DFT results

Calculations on Co3Ga2In2 (space group R-3m, rhombohedral) (-0.75% biaxial strain in the (10-10) plane) with r2SCAN yield a mean density of states in a window of roughly ±0.2 eV centred on E_F of 0.827 states/eV per atom, a strain energy per atom of 1.253 meV per atom and an average in-plane stress (tensile positive) of -1.719 GPa. Calculations on 2H-TaS2 (-1.2% uniaxial strain along [1-100]) with r²SCAN+rVV10 yield a mean density of states in a window of roughly ±0.2 eV centred on E_F of 0.747 states/eV per atom, a strain energy per atom of 1.572 meV per atom and a uniaxial stress σ (positive in tension) of -2.255 GPa. Calculations on BaSn2 (space group P6/mmm, hexagonal) with HSE06 yield a mean density of states in a window of roughly ±0.2 eV centred on E_F of 0.482 states/eV per atom. Calculations on antifluorite Mg2Pb with vdW-DF-cx (remark: doubtful) yield a mean density of states in a window of roughly ±0.2 eV centred on E_F of 0.063 states/eV per atom.